Simulation summary

1. VW3O8 (space group Immm): r²SCAN-L (remark: doubtful: it includes the strain energy of another functional's geometry) energy of mixing ΔE_mix (reference states: VO2 and WO2, both in space group P42/mnm) -46.12 meV/atom
2. V3WO8 (space group Immm): WC (remark: doubtful: it includes the strain energy of another functional's geometry) energy of mixing ΔE_mix (reference states: VO2 and WO2, both in space group P42/mnm) -33.28 meV/atom
3. VWO4 (space group I4_1md): r²SCAN-L (remark: doubtful: it includes the strain energy of another functional's geometry) energy of mixing ΔE_mix (reference states: VO2 and WO2, both in space group P42/mnm) -41.33 meV/atom